DFT results

Cl segregated at the Σ5 (210)[001] symmetric tilt grain boundary in fcc Rh, solute on the roomiest Rh site, 0.81 nm² of boundary per solute atom | DFT (r2SCAN) (remark: this method missed its lab check) | segregation energy from a substitutional site in bulk Rh (negative if bound): -1.40 eV